DFT results

Calculations on K$_2$Ag$_2$SnSe$_4$ (P2/c) with r2SCAN+rVV10 yield an electron effective mass for density of states calculations of 0.25 m₀, a 300 K effective density of conduction-band states N$_C$ of 3.1e+18 cm⁻³, a splitting between the lowest and second-lowest conduction bands of 0.92 eV, a m$_h$* of 1.3 m₀, a hole DOS mass m$_{dh}$ of 4.5 m₀ and an effective DOS N$_v$ (T = 300 K) of 2.4e+20 cm⁻³.
Calculations on CeCdV$_2$O$_8$ (I$\bar{4}$m2) with r2SCAN meta-GGA yield an electron effective mass for density of states calculations of 42 m₀, a 300 K effective density of conduction-band states N$_C$ of 6.7e+21 cm⁻³, a splitting between the lowest and second-lowest conduction bands of 0.00 eV, a m$_h$* of 4.7 m₀, a hole DOS mass m$_{dh}$ of 6.5 m₀ and an effective DOS N$_v$ (T = 300 K) of 4.2e+20 cm⁻³.
Calculations on C32H36N2 (P-1) with r2SCAN+rVV10 yield an electron effective mass for density of states calculations of 3.2 m₀, a 300 K effective density of conduction-band states N$_C$ of 1.5e+20 cm⁻³, a splitting between the lowest and second-lowest conduction bands of 0.91 eV, a m$_h$* of 5.9 m₀, a hole DOS mass m$_{dh}$ of 7.1 m₀ and an effective DOS N$_v$ (T = 300 K) of 4.7e+20 cm⁻³.
Calculations on K$_2$SrPbF$_8$ (P2/m) with r2SCAN meta-GGA yield an electron effective mass for density of states calculations of 1.5 m₀, a 300 K effective density of conduction-band states N$_C$ of 4.6e+19 cm⁻³, a m$_h$* of 5.5 m₀, a hole DOS mass m$_{dh}$ of 12 m₀, an effective DOS N$_v$ (T = 300 K) of 1e+21 cm⁻³ and an energy separation ΔE to the next valence band of 0.14 eV.
With r2SCAN+rVV10, we obtain for Cs2BeTe2 (Ibam) an electron effective mass for density of states calculations of 1.5 m₀, a 300 K effective density of conduction-band states N$_C$ of 4.6e+19 cm⁻³, a splitting between the lowest and second-lowest conduction bands of 0.04 eV, a m$_h$* of 1.4 m₀, a hole DOS mass m$_{dh}$ of 1.6 m₀ and an effective DOS N$_v$ (T = 300 K) of 5.1e+19 cm⁻³.
Calculations on NaRaPO$_4$ (P3m1) with r2SCAN meta-GGA yield an electron effective mass for density of states calculations of 0.45 m₀, a 300 K effective density of conduction-band states N$_C$ of 7.5e+18 cm⁻³, a splitting between the lowest and second-lowest conduction bands of 1.89 eV, a m$_h$* of 3.4 m₀, a hole DOS mass m$_{dh}$ of 5.2 m₀ and an effective DOS N$_v$ (T = 300 K) of 3e+20 cm⁻³.
Calculations on Sr$_3$Sc$_2$Ge$_3$O$_{12}$ garnet with r2SCAN meta-GGA yield an electron effective mass for density of states calculations of 0.47 m₀, a 300 K effective density of conduction-band states N$_C$ of 8.2e+18 cm⁻³, a splitting between the lowest and second-lowest conduction bands of 1.04 eV, a m$_h$* of 4.1 m₀, a hole DOS mass m$_{dh}$ of 6.0 m₀ and an effective DOS N$_v$ (T = 300 K) of 3.7e+20 cm⁻³.
Calculations on Na$_3$LiU$_3$S$_8$ (R$\bar{3}$m) with r2SCAN meta-GGA yield an electron effective mass for density of states calculations of 7.9 m₀, a 300 K effective density of conduction-band states N$_C$ of 5.6e+20 cm⁻³, an energy separation to the next conduction band of the same spin of 0.00 eV, an energy distance to the bottom of the conduction band of opposite spin of 0.86 eV, a m$_h$* of 5.8 m₀ and a hole DOS mass m$_{dh}$ of 6.9 m₀.
Calculations on FrK$_2$Sc(PO$_4$)$_2$ (P$\bar{3}$m1) with r2SCAN meta-GGA yield an electron effective mass for density of states calculations of 1.8 m₀, a 300 K effective density of conduction-band states N$_C$ of 5.8e+19 cm⁻³, a splitting between the lowest and second-lowest conduction bands of 0.21 eV, a m$_h$* of 3.9 m₀, a hole DOS mass m$_{dh}$ of 8.4 m₀ and an effective DOS N$_v$ (T = 300 K) of 6.1e+20 cm⁻³.
With r2SCAN+rVV10, we obtain for C$_8$H$_8$Cu$_2$N$_8$ (P2$_1$/c) an electron effective mass for density of states calculations of 2.3 m₀, a 300 K effective density of conduction-band states N$_C$ of 8.7e+19 cm⁻³, a splitting between the lowest and second-lowest conduction bands of 0.09 eV, a m$_h$* of 4.6 m₀, a hole DOS mass m$_{dh}$ of 11 m₀ and an effective DOS N$_v$ (T = 300 K) of 9.6e+20 cm⁻³.
Calculations on Zr3SnO8 (P-43m) with r2SCAN meta-GGA yield an electron effective mass for density of states calculations of 2.9 m₀, a 300 K effective density of conduction-band states N$_C$ of 1.2e+20 cm⁻³, a splitting between the lowest and second-lowest conduction bands of 0.00 eV, a m$_h$* of 3.7 m₀, a hole DOS mass m$_{dh}$ of 16 m₀ and an effective DOS N$_v$ (T = 300 K) of 1.6e+21 cm⁻³.
With r2SCAN+U, we obtain for Hg$_2$Co$_3$O$_8$ (P$\bar{1}$) an electron effective mass for density of states calculations of 3.5 m₀, a 300 K effective density of conduction-band states N$_C$ of 1.7e+20 cm⁻³, an energy separation to the next conduction band of the same spin of 0.29 eV, an energy distance to the bottom of the conduction band of opposite spin of 0.03 eV, a m$_h$* of 2.9 m₀ and a hole DOS mass m$_{dh}$ of 3.2 m₀.